Simulation summary

crystal  symmetry  system  method  remark  result
oxygen vacancy (V_O) in amorphous indium zinc oxide with In:Zn = 1:3  -  EF = E_CBM, μ = ½E(O2)  DD-PBE0  a learned potential made the glass; not checked against measurements; some of its traps are shallow in r2SCAN, and may ionise in a larger cell  std. dev. of formation energy over sites, q = 0 0.34 eV
amorphous indium gallium zinc oxide with an atomic ratio of In:Ga:Zn = 1:1:4  -  Ga atom (with a share of the trapped electrons; neighbours O at 1.98, 2.04, 2.06 and 2.09 Å; nearest metal Zn at 2.57 Å; 1.59 Å from the defect) at an O vacancy (charge 0; the missing O was bonded to 1 In, 1 Ga and 2 Zn; nearest metals Ga at 1.6 Å, Zn at 1.7 Å, In at 2.4 Å, Zn at 2.6 Å and Zn at 3.3 Å)  DFT (r2SCAN)  not checked against measurements; a learned potential made the glass; with the core hole its sign may differ  Ga 1s BE shift (initial state only) vs. mean Ga BE of the defect-free film 0.32 eV; ΔEB(Ga 1s, initial state) with respect to the same site in the defect-free cell 0.19 eV
formation of atomic Cu and SiH3I from CuI and SiH3 by gas-phase abstraction  -  -  ωB97X-D3(BJ)  -  activation entropy ΔS‡ at 298 K and 1 bar for the doublet pathway from isolated reactants -135.0 J/(mol K); ZPE contribution to ΔH‡ relative to the separated reactants on the doublet surface 7.8 kJ/mol
gaseous Mo(MeCp)(CO)⁻  -  triplet, anion of: carbonyl(methylcyclopentadienyl)molybdenum  ωB97X-D3(BJ)  a ground state's spin is unsure  shortest center-to-ligand Mo-C distance 1.897 angstrom; longest centre–ligand distance r_max(Mo–C) 2.409 angstrom; C-Mo-MeCp angle 126 degrees
TiAlN2  #141  diffusion of interstitial O, at rest O takes a site of N and pushes that atom out, in the slowest direction, along [001]  PBEsol + harmonic transition-state theory on rescaled r2SCAN geometries and vibrations  not checked against measurements; most of the impurity would be trapped at vacancies, so a measured diffusivity would be lower  log10 of the diffusion coefficient in m²/s at 100 °C -40.2; log10 of the diffusion coefficient in m²/s at 400 °C -25.4; log10 of the diffusion coefficient in m²/s at 800 °C -18.5; effective activation energy of diffusivity, −kB d(ln D)/d(1/T), at 400 °C 2.46 eV; common logarithm of the diffusion frequency factor D₀ in m²/s at 400 °C -6.9
gaseous BaO  -  name: barium monoxide  ωB97M-V//ωB97X-D3(BJ)  -  energy change of the cation on relaxation from the neutral geometry -0.21 eV; anion relaxation energy (E_relaxed − E_neutral geometry) -0.03 eV
zircon (ZrSiO4)  -  N_O defect, charge 0, spin 1/2, about Cs symmetry, nucleus: Zr with 7 O at 2.12 to 2.30 Å and 1 N at 2.19 Å, 2.19 Å from the atom with the most spin  r2SCAN on HSE06 geometries  the isotropic part lacks core polarization; in a test radical the isotropic part was over 25% off the all-electron value  ⁹¹Zr anisotropic hyperfine coupling constant b (A∥ = a + 2b) -0.99 MHz
adsorbate-free Ru(0001)  -  C atom (in C3H9Si; bonded to 3 H and Si, and to Ru of the surface; one of 2 alike) of reacted SiMe3Cl (split into C3H9Si (on Ru) and Cl (on Ru)), coverage 0.99 × 10¹⁴ cm⁻²  PBEsol ΔSCF on r2SCAN+rVV10 geometries  not checked against measurements; other products may be lower  ΔBE(C 1s) vs. C bonded to 3 H and Si in Me3SiCl(g) after adding Φ of the adsorbate-free surface -1.38 eV
HfO2 (amorphous)  -  one He atom, closest guest–host pair He···O at 1.94 Å, in one cell's bottleneck, bounded by a ring of 4 Hf plus 4 O and centred 1.38 Å from the nearest atom of the glass without the guest  r2SCAN+rVV10  a learned potential made the glass; bonds of the glass change  hop distance over the barrier 4.5 angstrom; maximum net host-atom displacement Δr_max for the jump 0.1 angstrom; single-jump Ea from the less stable side (coarser settings) 1.46 eV; single-jump Ea from the more stable side (coarser settings) 1.87 eV
amorphous gallium-zinc oxide (1:1 Ga:Zn)  -  O atom (bonded to 1 Ga and 3 Zn; 2.90 Å from the defect) at an O vacancy holding one H (charge +1; as H on metal; the missing O was bonded to 2 Ga and 2 Zn; nearest metals Ga at 1.8 Å, Zn at 2.0 Å, Ga at 2.5 Å, Zn at 2.7 Å and Zn at 2.9 Å)  DFT (r2SCAN)  such values missed their lab check; a learned potential made the glass  ¹⁷O quadrupole coupling C_Q (eQV_zz/h) -2.22 MHz; asymmetry ηQ of the quadrupole coupling tensor 0.37
gas-phase dissociation SnH3Ph → SnH2Ph + H  -  -  B2GP-PLYP-D3(BJ)//ωB97X-D3(BJ)  not checked against measurements  ΔE_diss(0 K) 3.11 eV
a-SiOCN containing 11 at.% H (Si40O40N18C10H14 cell)  -  one Ne atom, most favorable site in one cell, center to nearest glass atom 2.91 Å before insertion, shortest contact after insertion 2.91 Å for Ne–H  PBE0-D3(BJ) on r2SCAN+rVV10 geometries  not checked against measurements; the glass is a bond-switching model  incorporation energy E_inc (free-gas reference, negative means bound) -0.09 eV